Formula	Symmetry	System	Theory	Remark	Result	experimental value
rock-salt stannous telluride	-	no spin	r2SCAN+rVV10	-	crystallographic density Dx 6.45 g/cm³; cohesive energy of the solid 3.27 eV per atom; DOS at EF 0.002 per eV per atom	SnTe (Fm-3m): density = 6.45 g/cm³ (298 K), cohesive energy = 568 kJ/mol (heats of formation)
InN	Pnnm	(010) surface	DFT-r2SCAN	-	VBM depth below vacuum 5.2 eV	-
Mn₅B₂As	I4/mcm, no. 140	-	DFT-r2SCAN	-	crystallographic density Dx 7.24 g/cm³; cohesive energy of the solid 4.22 eV per atom; DOS at EF 0.605 per eV per atom	-
FeRuGe₃	P4̄c2, no. 116	(110) surface plane	DFT-r2SCAN	may be polar	E_surf 1.5 J m-2	-
Be₂SeS	I4̄2d, no. 122	(102) surface plane	r2SCAN+rVV10	-	E_surf 0.8 J m-2	-
Al3SbO7	P-1	(-241) surface	DFT-r2SCAN	-	VBM depth below vacuum 7.6 eV	-
Co3Pt	P2/c	double counting: fixed, kelvin: 600	r2SCAN+DMFT at 600 K with a fixed double counting	-	magnetic-ion PDOS normalized to the total DOS at the poorer DMFT gap edge (0 when the gap is absent or determined by a wide band) 0.00 %	-
InTeI	Pmn2₁, no. 31	-	an optimally tuned hybrid with spin-orbit coupling	-	calculated energy gap 2.6 eV	-
Nb₅Re₃	Im3̄m, no. 229	-	DFT-r2SCAN	-	B0 253 GPa	-
Sb₂SeS₂	R3̄m, no. 166	-	r2SCAN+D4	-	enthalpy of formation -0.2 eV per atom	-
Y₇AlSi₈O₂₈	C2, no. 5	-	PBE0	-	volume 12 Å3/atom	-
Na8Au2Te5Cl30	P-1	-	r2SCAN+rVV10	-	calculated energy gap 2.3 eV	-
chalcopyrite silver indium ditelluride	-	neutral In vacancy (VIn), In-rich	r2SCAN+rVV10	-	E_f 2.8 eV	-
SrBeF₄ (strontium tetrafluoroberyllate)	Cmcm, no. 63	(001) surface plane	DFT-r2SCAN	-	E_surf 0.4 J m-2	-
Cs₂NiSb₂	Cmcm, no. 63	-	DFT-r2SCAN	-	shear modulus of elasticity 8 GPa; Young's modulus of elasticity 21 GPa	-
Mg₂InPSe₂	Imm2, no. 44	-	r2SCAN+rVV10	-	enthalpy of formation -1.0 eV per atom	-
Mg2Be6Te3Se5	Pm	start: r²SCAN	G₀W₀@r2SCAN	-	min. Eg^dir (G0W0, r2SCAN start) 4.20 eV; ΔEg (direct minus fundamental, G0W0 from r²SCAN) 0.00 eV	-
bilayer Ruddlesden–Popper Sr₃Ir₂O₇	C2/c, no. 15	(100) surface plane	DFT-r2SCAN	on (100), next to O and Sr	DFT-r2SCAN reaction barrier for H₂ dissociation starting from the free molecule and clean surface 0.16 eV; energy barrier for H₂ dissociation from the molecularly adsorbed state (r²SCAN) 0.25 eV; ETS for H₂ dissociation in r2SCAN 0.16 eV; final-state energy for H₂ dissociation onto adjacent sites (r2SCAN) 0.11 eV	-
TiGe₂F₈	Pc, no. 7	(103̄) surface plane	r2SCAN+rVV10	-	E_surf 0.2 J m-2	-
Al₈Mo₁₁ReN₂₄	Pmm2, no. 25	-	DFT-r2SCAN	-	enthalpy of formation -0.9 eV per atom	-
Ni₆IrZn₃Ga₂	P1, no. 1	-	DFT-r2SCAN	-	B0 190 GPa	-
Mg₁₀Zn₁₀Ge₂Si₁₈AsN₃₉	P1, no. 1	-	DFT-r2SCAN	-	net magnetic moment μ 0.0 Bohr magnetons per atom	-
Mg₆Pd₅HfBr₃₆	P321, no. 150	Li replacing Mg (LiMg)	derived from HSE06, and from the study of a defect (r2SCAN+rVV10, against HSE06's band edges, with one trapped carrier's self-interaction removed)	-	ΔE between dopant acceptor level EA and nearest band edge 0.90 eV	-
marcasite-type nickel diarsenide	-	-	DFT-r2SCAN	-	shear modulus of elasticity 68 GPa; Young's modulus of elasticity 172 GPa	-
Mg4Ag3Tl	P4/mmm	-	DFT-r2SCAN	-	crystallographic density Dx 6.66 g/cm³; decomposition energy ΔEd (compound minus competing phases) 12 meV atom⁻¹; cohesive energy of the solid 2.35 eV per atom; DOS at EF 0.29 per eV per atom	-
antiperovskite Ca3BiN	Pm-3m	-	DFT-r2SCAN	-	shear modulus of elasticity 52 GPa; Young's modulus of elasticity 120 GPa	-
D023 titanium trialuminide	-	-	DFT-r2SCAN	-	volume 16 Å3/atom	-
TlCu2Se2	I4/mmm	(103) surface	DFT-r2SCAN	-	E_surf 0.3 J m-2	-
Be₂Si₂C₃	I4̄m2, no. 119	-	r2SCAN, averaged at 300 K, over all directions	-	direction-averaged hole mass 0.53 m_0	-
CaMoO₄ (calcium molybdenum oxide)	I4₁/amd, no. 141	-	DFT-r2SCAN	-	crystallographic density Dx 3.72 g/cm³; decomposition energy ΔEd (compound minus competing phases) 43 meV atom⁻¹; cohesive energy of the solid 5.89 eV per atom	CaMoO4 (I41/a): density = 4.255 g/cm³ (single crystal, 298 K)
NiPtSn₂	P3̄m1, no. 164	-	DFT-r2SCAN	-	volume 19 Å3/atom	-
Y₂Pt₃Ga₃	Im3̄m, no. 229	-	DFT-r2SCAN	-	crystallographic density Dx 10.18 g/cm³; decomposition energy ΔEd (compound minus competing phases) 161 meV atom⁻¹; cohesive energy of the solid 5.18 eV per atom; DOS at EF 0.41 per eV per atom	-